Compound; Space group; System; Method; Remark; Result
AgMoO₆P; P2₁/c; O vacancy (V_{O}), on the 4e position, fractional coordinates 0.04, 0.16, 0.76; r2SCAN with HSE06 band edges; -; "ε(+1/+2) − Ev 1.78 eV; Ec − ε(+1/+2) 1.57 eV"
beta-AlF₃; -; Be dopant on an Al site (Be_{Al}), 4a (0, 0, 0); r2SCAN with HSE06 band edges; further charges may be stable; "ε(-1/0) − Ev 3.81 eV; Ec − ε(-1/0) 6.45 eV"
CaO₂₁P₆Ta₂; C2/m; Gd dopant on a Ca site (Gd_{Ca}); r2SCAN with HSE06 band edges; "further charges may be stable; 4f levels left out"; "ε(0/+1) − Ev 3.83 eV; Ec − ε(0/+1) 0.99 eV"
InAlN2; Pmc21; Mg on In's site; hybrid DFT (HSE06); further charges may be stable; "ε(-1/0) − Ev 0.44 eV; Ec − ε(-1/0) 2.07 eV"